1. zinc blende indium phosphide (F-43m), In antisite on the P site, charge +3, spin 1/2, about Cs symmetry, nucleus: P with 4 In at 2.49 to 2.57 Å, 4.51 Å from the atom with the most spin, mean of 2 alike: HSE06 (remark: this charge is never the stable one) net spin on the atom (in its Voronoi cell) 0.046 electrons, net s spin on the atom (in its PAW sphere) 0.002 electrons, net p spin on the atom (in its PAW sphere) 0.024 electrons, net d spin on the atom (in its PAW sphere) 0.001 electrons